When Ru at the interface of a Σ13 (320)[001] symmetric tilt bicrystal of fcc Cu (substituting for Cu, 1.45 solute atoms per nm²) is calculated with r2SCAN meta-GGA (remark: the functionals differ on the solute's moment), the magnetic moment at the Ru solute site is 0.82 Bohr magnetons.